DFT results

Q: What does r2SCAN on HSE06 geometries give for the point defect Ag_Sn in rutile stannic oxide (charge -1, spin 1, about D2h symmetry, nucleus: Ag with 6 O at 2.12 to 2.14 Å, part of the defect and with the most spin) (remark: transition-metal guests' couplings missed their lab check; the orbital term is left out, and may be large)?
A: The (A_∥ − A_iso)/2 for ¹⁰⁷Ag is 2.56 MHz.

Task: estimate the DD-PBE0 on HSE06 geometries result for Ag on Zn's site next to Li on Zn's site in wurtzite ZnO (P63mc) (charge 0, spin 1, about Cs symmetry, nucleus: Ag with 4 O at 2.10 to 2.12 Å, part of the defect and with the most spin) (remark: transition-metal guests' couplings missed their lab check; the orbital term is left out, and may be large).
Answer: (A_∥ − A_iso)/2 for ¹⁰⁷Ag -8.13 MHz

Task: estimate the DD-PBE0 on HSE06 geometries result for Ag on Ti's site in rutile TiO2 (P42/mnm) (charge 0, spin 1/2, about D2h symmetry, nucleus: Ag with 6 O at 2.00 to 2.09 Å, part of the defect and with the most spin) (remark: transition-metal guests' couplings missed their lab check; this charge is never the stable one; the orbital term is left out, and may be large).
Answer: (A_∥ − A_iso)/2 for ¹⁰⁷Ag -25.9 MHz